formula & system & method & remark & IR band intensity per simulation cell (electric field along the surface normal) [km/mol] \\
\hline
(101) surface of α-cristobalite SiO2 with 4.9 Q³ silanols/nm² & band of the antisymmetric deformation of CH3 bonded to C (4 modes per cell) at the reacting site after the step O-H* + Hf(MeCp)2Me(OMe) → O-Hf(MeCp)2(OMe)* + CH4, cell covering 1.6 square nanometres & PBEsol & not checked against measurements; the product may have lower forms & 9.5 \\
otherwise hydrogen-saturated 2×1 silicon (001) surface & band of the rock of SiH3 bonded to Ge (2 modes per cell) at the reacting site after the step SiH3CH3(g) → SiH3* + CH3* (at the two atoms of one dimer (bare Ge and bare Ge)), cell covering 2.4 square nanometres & rev-vdW-DF2 & not checked against measurements; the product may have lower forms & 0.8 \\
hydroxylated m-HfO2(-111) with 2.3 terminal OH, 2.3 bridging OH and 2.3 adsorbed H2O per nm² & band of the torsion of OH2 bonded to Hf (3 modes per cell), cell covering 1.3 square nanometres & r2SCAN+rVV10 & not checked against measurements & 24 \\
Ge(100)-(2×1):H with one H bonded to each Ge of every dimer & band of the rock of CH3 bonded to N (mixed with the rock of CH3 bonded to C; the lower in wavenumber of 2 such; 4 modes per cell) at the reacting site after the step Ge-H* + Hf(NEtMe)4 → Ge-Hf(NEtMe)3* + HNEtMe, cell covering 1.3 square nanometres & rev-vdW-DF2 & not checked against measurements; the product may have lower forms & 1.1 \\
β-Si3N4(0001) with NH2 and NH coverages of 6.0 and 6.0 nm⁻² & band of the umbrella of CH3 bonded to N (mixed with the antisymmetric deformation of CH3 bonded to N; 4 modes per cell) at the reacting site after the step N-H* + SiMe2(NMe2)2 → N-SiMe(NMe2)2* + CH4, cell covering 1.5 square nanometres & r2SCAN+rVV10 & not checked against measurements; the product may have lower forms & 1.5 \\